Computed values

GGA-PBEsol predicts that Sr2Ge4Sb3As [No. 8] has an avg. 1NN shell distance (Ge site) of 2.847 Å.

r²SCAN predicts that K4SnGeSe2Te2 [No. 6] has an avg. 1NN shell distance (Ge site) of 2.399 Å.